Computed values

We ran GGA-PBEsol on Li<sub>Ga</sub> (site 2 of 3) in La<sub>2</sub>Zn<sub>3</sub>Ga<sub>4</sub>Sn [C222] (site fraction 1/12) and found that its density of states within about 0.4 eV of the Fermi energy is 0.326 states/eV per atom.
We ran LDA on rock-salt AlP [Fm-3m] (remark: doubtful) and found that its density of states within about 0.4 eV of the Fermi energy is 0.348 states/eV per atom.
We ran r²SCAN+D3(BJ)-ATM on V<sub>In</sub><sup>0</sup> in Y<sub>10</sub>In<sub>3</sub>Te<sub>3</sub> [P-62m] (32-site supercell) and found that its density of states within about 0.4 eV of the Fermi energy is 0.789 states/eV per atom.
When C<sub>i</sub><sup>0</sup> in Hf<sub>4</sub>TiCN<sub>4</sub> [I4/m] (30-site supercell) is calculated with HSE, the density of states within about 0.4 eV of the Fermi energy is 0.276 states/eV per atom.